Calculated properties

MnPd2In (space group Fm-3m), +0.75% biaxial strain in the (001) plane by LAK → computed band gap 0.00 eV
monoclinic ordered BeHg0.5Zn0.5S2 (space group Cm) by SevenNet-l3i5 (machine-learned potential) → bulk modulus 73 GPa
Ruddlesden–Popper Sr3Ti2O7 by r²SCAN → formation energy -3.44 eV per atom
rock-salt MgSe (space group Fm-3m), -3% uniaxial strain along [111] by PBEsol+D3 → energy relative to the unstrained cell 6.433 meV/atom, uniaxial stress, positive in tension -3.319 GPa
Ag4TeS7 (space group P1) by PBEsol+D3(BJ) → mean electron effective mass 0.47 electron masses
monoclinic ZrSn2Se6 (space group C2/m) by LDA → formation energy -0.62 eV per atom
tetragonal SrMg2InSn (space group I4mm) by SCAN → density of states within about 0.2 eV of the Fermi level 0.249 states/eV per atom
tetragonal ZrTiPd (space group P4/nmm) by MACE-MPA-0 (machine-learned potential) → bulk modulus 123 GPa